Calculated properties

Compound, Symmetry, System, Functional, Remark, Result
monoclinic ZrO₂, "P2₁/c, monoclinic", "titanium-gallium pair (Ti_Zr–Ga_Zr), charge 0, spin 1/2, about C1 symmetry, nucleus: Ga with 4 O at 1.90 to 1.99 Å, part of the defect, 2.61 Å from the atom with the most spin", HSE06 hybrid DFT, "a lower, rearranged state exists; the isotropic part lacks core polarization", ⁶⁹Ga A-tensor eigenvalue of least magnitude -39.9 MHz; middle principal value of A(⁶⁹Ga) by magnitude -41.1 MHz; gallium-69 hyperfine parameter along the principal axis of strongest coupling -42.0 MHz
Si–N bond-breaking reaction of Si(NHSiH₃)F₂-NHSiH₃ (a cluster representing silicon nitride) with F⁻ and NH₄⁺ in water, -, "3 further explicit waters, etchant at 1 mol/L, its parts already together, associative path", ωB97M-V/C-PCM//B3LYP-D4, this method missed its lab check; the change with temperature is unreliable; a lower path may exist; ωB97M-V's Si-N barriers are far below those from measured etch rates, log10 of the pseudo-first-order Eyring rate constant per bond in s⁻¹ at 80 °C and 1 mol/L preassociated etchant 5.2
Sb substituting for Si at the coincidence interface of Si-terminated CoSi₂(111) with two sheets of graphene, -, "one solute atom per 1.10 nm², matched at 3:7 surface cells, rotated by 10.9°, graphene strained by 0.1% and 0.1%", r²SCAN+rVV10, "not checked against measurements; an idealized interface, with no sites tried inside the graphene", min E_seg vs. substitutional solute in bulk CoSi₂ (E_seg < 0: segregation favored) -2.13 eV
amorphous In-Ga-Zn oxide (In:Ga:Zn = 4:2:3), -, "Ga atom (bonded to 5 O; to 4 O without the defect; 3.51 Å from the defect) at an O vacancy (charge 0; the missing O was bonded to 2 In and 1 Zn; nearest metals In at 1.8 Å, Zn at 2.0 Å, In at 2.1 Å, In at 3.5 Å and Ga at 3.5 Å)", r2SCAN meta-GGA, not checked against measurements; a learned potential made the glass; with the core hole its sign may differ, initial-state Ga 1s core-level binding energy shift relative to the Ga average in the defect-free film -0.06 eV; initial-state Ga 1s core-level shift (CLS) from the same atom's binding energy in the pristine structure -0.10 eV
CaF2, Fm-3m, "Cd migration by the vacancy mechanism, path: the lowest for long-range travel, on Ca's site, paired with a vacancy of Ca, charge -2", HSE06 hybrid DFT, a rival form or path lies close; not checked against measurements, "minimum eigenvalue of ΔP_ij = P_ij(saddle) − ⟨P_ij(ground state)⟩, averaged over orientations, P being the elastic dipole tensor (positive for expansion) -1.5 eV; ΔP_2 (ΔP_1 ≤ ΔP_2 ≤ ΔP_3), principal values of the saddle-point elastic dipole minus the orientation-averaged ground-state dipole, positive = expansive 7.8 eV; maximum eigenvalue of the elastic dipole difference P_saddle − ⟨P_gs⟩, with ⟨ ⟩ the average over orientations (positive = expansive) 12.5 eV"
amorphous phase of In-Ga-Zn-O with 2:3:1 cation stoichiometry, -, "O atom (bonded to 3 Ga; 2.81 Å from the defect) at an O vacancy holding two H (charge +2; as one H on metal and a hydroxyl; the missing O was bonded to 1 In and 2 Ga; nearest metals Ga at 1.9 Å, In at 1.9 Å, Ga at 3.1 Å, Ga at 3.2 Å and Ga at 3.6 Å)", r2SCAN meta-GGA, "not checked against measurements; a learned potential made the glass; includes a lasting rearrangement of the glass; without the cell's charged background, about 0.2 eV higher per unit of positive charge; with the core hole its sign may differ", initial-state O 1s core-level binding energy shift relative to the O average in the defect-free film 1.14 eV; initial-state O 1s core-level shift (CLS) from the same atom's binding energy in the pristine structure 0.60 eV
α-cristobalite SiO₂(101) surface with 4.9 single silanol groups per nm², -, "band of the Si-O stretch of OH bonded to Si (mixed with the motion of the slab's own bonds; the lower in wavenumber of 2 such; one mode per cell) at the reacting site before the step O-HfCl3* + H2O → O-HfCl2(OH)* + HCl (earlier: HfCl4 binds at O-H and loses Cl as HCl), 1.6 nm² cell", GGA-PBEsol, -, mean bond length ⟨r⟩ of the stretching bonds 1.643 Å
a-In-Ga-O (cation ratio In:Ga = 3:1), -, "O atom (bonded to 3 In and 1 Ga; 3.96 Å from the defect) at interstitial H (charge -1; as H on metal; nearest metals Ga at 1.6 Å, In at 2.3 Å, In at 3.0 Å, Ga at 3.4 Å and In at 3.5 Å)", HSE06 on r²SCAN geometries, such values missed their lab check; a learned potential made the glass; usually not the lowest form at this charge; includes a lasting rearrangement of the glass, ¹⁷O quadrupolar coupling constant C_Q -2.61 MHz
HfZrO4, Pc, "W on Hf's site next to interstitial O, polar orthorhombic phase, Hf and Zr in alternate (001) planes, charge -1, spin 1/2, about C1 symmetry, nucleus: O with 1 W at 1.99 Å, 1 Hf at 2.11 Å and 1 Zr at 2.16 Å, part of the defect, 1.99 Å from the atom with the most spin", HSE06 hybrid DFT, -, ¹⁷O hyperfine coupling (A_xx + A_yy + A_zz)/3 -5.56 MHz; uniaxial hyperfine constant b of the oxygen-17 nucleus (A∥ = a + 2b) -8.38 MHz; quadrupolar coupling constant χ of oxygen-17 -3.67 MHz; EFG asymmetry (V_xx − V_yy)/V_zz 0.37; net unpaired spin inside the atomic Voronoi polyhedron 0.052 electrons; PAW-sphere s spin population of the atom 0.001 electrons
bond scission SiH₄* → SiH₃* + H* on Ni/Si-terminated NiSi(111) bearing 1.9 coadsorbed dimethylaminopropoxide (dmap) per nm², -, "1.54 nm² cell, dmap: 1-dimethylamino-2-propoxide", harmonic transition-state theory on RPBE//rev-vdW-DF2, the layer has a lower arrangement that the search missed, "log10 of the reactive uptake coefficient at 300 °C, excluding site blocking by the layer -10.4"
O dangling bond with two Hf back bonds close to the interface of amorphous HfO₂ on monolayer MoS₂, -, 1.2 Å into the amorphous HfO2 from interface 2, HSE06+D3(BJ), one site in one model; a metastable level; the defect moves or rebonds away from this site; this method missed its lab check, (+1/0) charge transition level above the VBM of monolayer MoS₂ 0.92 eV
Nb in place of one Cu atom in the top plane of the Cu(100) surface, -, -, BEEF-vdW on rescaled rev-vdW-DF2 geometries, the same calculation in rev-vdW-DF2 missed its lab check on pure metals, "E_f(Nb_Cu) with respect to solid Nb and Cu 1.98 eV; impurity segregation energy, E(this site) − E(same site type 5.4 Å deep) 0.83 eV"
CH₃C(C)NC_ad on the CoAl(110) facet terminated by both Al and Co and already bearing I adatoms at an areal density of 2.2 nm⁻², -, 0.91 nm² cell, rev-vdW-DF2, -, nearest-neighbour C_ads–Co_surf distance 1.85 Å; nearest-neighbour C_ads–Al_surf distance 2.29 Å; longest carbon-nitrogen bond length in the adsorbate 1.38 Å; longest C–C bond in the adsorbed species 1.49 Å; carbon–hydrogen bond length in the adsorbate 1.10 Å
interstitial hydrogen close to the interface of o-HfO₂(100) with amorphous SiO₂, -, "1.9 Å into the amorphous SiO2 from interface 1, bonded to 1 O at charge +1, bonded to 1 Si at charge -1", TASK, "one site in one model; a metastable level in HSE06; the H stays a proton, with its electrons on the stack's own atoms; the same calculation in HSE06 missed its lab check", "E(+1/0) − E_v, orthorhombic HfO₂ 5.30 eV"
a-In-Ga-O (cation ratio In:Ga = 2:1), -, "Ga atom (bonded to 5 O; 3.32 Å from the defect) at an O vacancy (charge 0; the missing O was bonded to 2 In and 1 Ga; nearest metals Ga at 1.5 Å, In at 1.9 Å, In at 2.4 Å, In at 3.2 Å and Ga at 3.3 Å)", LAK on r²SCAN geometries, such values missed their lab check; a learned potential made the glass, gallium-71 quadrupolar coupling C_Q 6.4 MHz
Ru(0001)/a-SiO₂/Ru(0001) MIM structure with 1.1 added oxygen atoms per nm², -, O atom (bonded to 1 Si at 1.62 Å and 1 Ru at 1.98 Å with an angle of 117°; 3.2 Å from the defect's centre; 1.9 Å into the amorphous SiO2 from the electrode's outer plane) at Si on Ru's site (in the electrode's outer plane) in a stack, PBEsol ΔSCF on r²SCAN geometries, atoms' shifts narrowly missed their lab check; one small model of the interface; the shift's zero is unsure by a few tenths of an eV, "O 1s binding energy shift with respect to the average in defect-free amorphous SiO₂ at 3–5.5 Å from the metal -2.57 eV; O 1s ΔBE, initial-state part (ref. mean line 3–5.5 Å from the metal in defect-free a-SiO₂) -0.68 eV; final-state component of the O 1s CLS vs. the mean line in defect-free a-SiO₂ at 3–5.5 Å from the metal -1.89 eV"
a-In-Zn-O (cation ratio In:Zn = 1:3), -, "O atom (bonded to 2 In and 2 Zn at 1.96 to 2.18 Å), defect-free, quenched sample 6", r²SCAN with semicore states, such values missed their lab check; a learned potential made the glass, ¹⁷O quadrupolar coupling constant C_Q 1.13 MHz
product complex of the gas-phase ligand exchange Nb((CH3)3CN)(N(CH3)2)3 + BCl3 → Nb((CH3)3CN)(N(CH3)2)2Cl + BCl2N(CH3)2, -, singlet, PW6B95-D3(BJ)//ωB97X-D3(BJ), not checked against measurements, H − H(separated reactants) at 298 K -272.8 kJ mol⁻¹
m-HfO₂, -, "silicon-niobium pair (Si_Hf–Nb_Hf), net spin 1 μB at charge 0 and 2 μB at charge -1, in a metastable form at charge -1", HISS, such values missed their lab check, "E_opt (vertical), electron photoionization to the conduction band from charge -1 2.02 eV"
transition state of the gas-phase abstraction Rh(EtCp)(cod) + H → Rh(cyclo[CH2CH2CHCHCH2CHCHCH])(EtCp) + H2, -, "doublet path; cod: 1,5-cyclooctadiene", ωB97X-D3(BJ), -, C···H separation in the bond undergoing cleavage 1.28 Å; MBO(C–H) for the breaking bond 0.56; H–H distance of the bond being formed 1.02 Å; Mayer bond order (MBO) of the H–H bond being formed 0.41
reaction Rh(acac)(cod)* + O* → Rh(cyclo[CCH2CH2CHCHCH2CH2CH])(acac)* + OH* on Rh(211), -, "acac: acetylacetonate, cod: 1,5-cyclooctadiene", harmonic transition-state theory on rev-vdW-DF2, "this method missed its lab check on barriers; an adsorbate's ring lies on the surface, and has nearly left its metal", log10 of the reverse reaction rate per site in s⁻¹ at unit coverages and 300 °C -2.2
fourth intermediate in the aqueous cleavage of the Si-O bond of Si(NH2)2(OH)-OSiH3 (a cluster model of silicon oxynitride) by HF with H3PO4, -, "3 further explicit waters, etchant at 1 mol/L, its parts already together, associative path; at this point: adduct", B3LYP-D4/C-PCM, -, d(Si–O) for the bond to the leaving group 1.775 Å; new Si–F bond length 1.716 Å; ∠(new ligand–central atom–leaving group) 178 °
rutile TiO₂, -, "substitutional nickel on the titanium site (Ni_Ti), net spin 2 μB at charge +2 and 1 μB at charge +1", HISS, the same atoms are lower as another defect; the spin is unsure; one charge is never the lowest (negative U); depends on the cell's size; the host itself traps this carrier about as well; this method missed its lab check, double donor level (+2/+1) above E_v 0.93 eV; double donor level (+2/+1) below E_c 3.22 eV
unfunctionalized RuAl(110), -, "ordered monolayer of the carboxylic acid C13H23F3O2 (R-COOH → RCOO* + ½ H2, R = 12,12,12-trifluorododecyl), 3.19 molecules per nm², 2 per cell", rev-vdW-DF2, not checked against measurements; r2SCAN+rVV10's magnetism here may be an artefact, "ΔE_rxn per molecule (vs uncoated surface + gas, negative if favourable) -2.23 eV; monolayer formation energy per unit area from the uncoated surface and the gas (negative if favourable) -7.1 eV/nm²; Φ_bare 4.95 eV"
cubic Al, "Fm3̄m, cubic", one phosphorus atom captured by a single vacancy, RPBE on rescaled r²SCAN geometries, not checked against measurements, log10 of the vacancy concentration per host atom required to trap 50% of the P at 100 °C -31.0; log10 of the vacancy concentration per host atom required to trap 50% of the P at 400 °C -17.6; log10 of the vacancy concentration per host atom required to trap 50% of the P at 800 °C -11.4
"Mo(110)-(2×1)-O (θ = 1/2, 3-fold hollow sites)", -, "surface O atom (bonded to 3 Mo, and to Hf of the adsorbate; 0.2 Å above the adsorbate-free surface's top heavy atom; one of 2 alike) beside reacted Hf(OtBu)4 (split into C12H27HfO3 (on O) and C4H9O (on Mo)), coverage 0.55 per nm²", RPBE ΔSCF on r²SCAN+rVV10 geometries, "its lab check passed, but had no case like this; other products may be lower", BE(O 1s) relative to the Fermi edge with single-line experimental calibration 530.45 eV
(1 1 12)[11̄0] symmetric tilt GB in C11b-structure WSi₂, -, -, r²SCAN + Landauer transport, "this method missed its lab check on pure metals' clean boundaries; sensitive to the cell, as the crystal has few channels; may not be converged", resistance–area product (RA) 13.1 fΩ m²; mean electron reflectance 65.7 %; ballistic Landauer conductance per unit area 0.05029 ×10¹⁵ S/m²
"antipolar Pbca phase of HfO₂ with Y and Mo substituted on 12.5% and 6.25% of the cation sites, respectively", -, "stress-free, one quasi-random Hf26Y4Mo2O64 cell", DFT-LDA, not checked against measurements, "shortest pseudocubic lattice parameter 4.981 Å; pseudocubic lattice parameter b_pc, with a_pc ≤ b_pc ≤ c_pc 5.029 Å; longest pseudocubic lattice parameter 5.198 Å"
one Ca atom on free-standing monolayer GaS with one S vacancy in the upper face, -, -, RPBE on r²SCAN+rVV10 geometries, the same calculation in r2SCAN+rVV10 missed its lab check, "energy of the transition state for crossing the sheet, with the free atom as zero 0.11 eV; ΔE_TS for passing through the sheet (ref. adatom on pristine sheet) 1.22 eV"
clean β-Si₃N₄(101̄0) slab, -, "surface N atom (bonded to 4 Si; 1.9 Å below the adsorbate-free surface's top heavy atom; one of 2 alike) beside reacted InMe3 (split into CH3In (on N) and 2 × CH3 (on Si)), coverage 0.76 per nm²", r²SCAN on r²SCAN+rVV10 geometries, other products may be lower, "ground-state Bader charge of N -2.29 e; QTAIM charge of N in the presence of the core hole, including the hole's charge -1.75 e"
gas-phase dissociative electron capture by InCl₂(hmds) giving neutral InCl₂ and the hexamethyldisilazide anion, -, hmds: bis(trimethylsilyl)amido, PBE0-D3(BJ)//ωB97X-D3(BJ), not checked against measurements, 0 K thermochemical threshold energy 0.75 eV
"vacancy-compensated In-doped HfO₂ in the antipolar Pbca structure, 6.25% In on cation sites, 1.56% V_O on O sites", -, "clamped to the polar phase's (111) plane at +2% biaxial strain, in its own lowest orientation, one quasi-random Hf30In2O63 cell", HSE06 on r²SCAN+rVV10 geometries, not checked against measurements, calculated E_gap (counting any defect levels) 5.40 eV